DFT results

Crystal & System & Theory & Remark & Overall reaction energy, separated reactants to separated products [eV] \\
\hline
F-terminated amorphous HfO2 (6.7 F nm⁻²) & reaction [C6H6N]H* + Ru(EtCp)2 → [C6H6N]Ru(EtCp)* + EtCpH (Ru(EtCp)2 = bis(ethylcyclopentadienyl)ruthenium) at a full inhibitor layer of aniline (bound by aniline → aniline*; 3.3 per nm²), supercell area of 1.19 nm² & rev-vdW-DF2//r2SCAN+rVV10 & not checked against measurements; one patch of a glass that a learned potential made; the slab has a lower form & 2.81 \\